First-principles data

crystal & space group & method & net magnetic moment [μB per atom] \\
\hline
FeAg2Cu & P4/mmm & r2SCAN+SOC & 0.8 \\
orthorhombic TiCoNi & Imma, no. 74 & PBEsol+SOC & 0.1 \\